Computed values

| Crystal | Symmetry | Functional | Remark | Result |
|---|---|---|---|---|
| MgSc6N2 | P-3m1, #164 | r2SCAN meta-GGA | - | enthalpy of formation -0.96 eV per atom |
| Mo3Ta2Mg2Si2N10 | C2/m, #12 | r2SCAN meta-GGA | the magnetic order is undecided | net spin moment 0.10 μB per atom |
| Sr2NiO4 | I4/mmm | r2SCAN meta-GGA | - | mass per unit volume 5.57 g/cc; energy above the lowest-energy combination of other phases 56 meV/atom; cohesive energy 4.99 eV per atom; electronic density of states at the Fermi level N(E_F) 0.63 per eV per atom |
| NaMoO2 | R-3m | r2SCAN meta-GGA | - | mass per unit volume 5.97 g/cc; cohesive energy 4.92 eV per atom; electronic density of states at the Fermi level N(E_F) 0.109 per eV per atom |